DFT results

| compound | method | minimum Al distance at the step's foot [Å] | magnitude of the Hirshfeld spin moment at the step's foot [μB] |
|---|---|---|---|
| single Ag adatom at a close-packed step of Al(100) | r2SCAN+rVV10 | 2.60 | 0.00 |